With r²SCAN, we obtain for Ce5ThN6 [C2/m] a magnetic moment per atom of 0.32 μ_B/atom. Calculations on orthorhombic Dy2Ni2In [No. 65] with r²SCAN yield a shear modulus of 39.5 GPa, a Young's modulus (Y) of 103 GPa, a Poisson coefficient of 0.30, a ρ of 9.24 g cm⁻³, a bulk modulus −V(∂P/∂V) of 85.5 GPa and a universal anisotropy of 0.83. With HSE06, we obtain for orthorhombic C6H8N4 [No. 33] a calculated smallest direct gap of 2.15 eV and a calculated Eg (with SOC) of 2.12 eV. Calculations on Na2PO2N [Cmc21] with r²SCAN yield an average electron effective mass of 0.52 m_e. With r²SCAN, we obtain for tetragonal Ca2Pt4Ge3Bi [No. 115] a bulk resistivity times mean free path along the axis where the product is largest of 33.3 ×10⁻¹⁶ Ω m². With r²SCAN, we obtain for HfNi12Ga3 [P4/mmm] a normalized volume derivative of the magnetic moment, (V/M)(dM/dV) of 1.03 and a bulk modulus −V(∂P/∂V) of 202 GPa. Calculations on monoclinic VOF [No. 14] with HSE06 yield a calculated smallest direct gap of 2.51 eV. With r2SCAN+U, we obtain for Sr2MnMoO6 [C2/c] a density of states effective mass for electrons of 2.1 m_e, an electron effective density of states (Nc) at 300 K of 7.5e+19 cm⁻³, an energy difference from the first conduction band to the next with the same spin of 0.11 eV, a valence-band hole effective mass of 0.87 m_e, a hole DOS effective mass of 4.2 m_e and a Nv at 300 K of 2.2e+20 cm⁻³. Calculations on tetragonal SrAu2F8 [No. 97] with r²SCAN yield a shear modulus of 12.9 GPa, a Young's modulus (Y) of 34.1 GPa, a Poisson coefficient of 0.32, a ρ of 5.78 g cm⁻³, a bulk modulus −V(∂P/∂V) of 31.8 GPa and a universal anisotropy of 0.53. With r²SCAN, we obtain for rhombohedral Ra3Mo2O6N2 [No. 166] a mean Bader basin volume V_Bader of Ra of 27.0 Å³, a mean Bader basin volume V_Bader of Mo of 11.5 Å³, a mean Bader basin volume V_Bader of O of 15.5 Å³ and a mean Bader basin volume V_Bader of N of 19.6 Å³. Calculations on hexagonal YCo6P4 [No. 187] with r²SCAN yield a mean Bader basin volume V_Bader of Y of 12.6 Å³, a mean Bader basin volume V_Bader of Co of 10.2 Å³ and a mean Bader basin volume V_Bader of P of 13.8 Å³. Calculations on NaCdVO4 [Cmcm] with r²SCAN yield a density of states effective mass for electrons of 4.1 m_e, an electron effective density of states (Nc) at 300 K of 2e+20 cm⁻³, an energy separation to the next conduction band of 0.01 eV, a valence-band hole effective mass of 1.9 m_e, a hole DOS effective mass of 1.8 m_e and a Nv at 300 K of 5.8e+19 cm⁻³.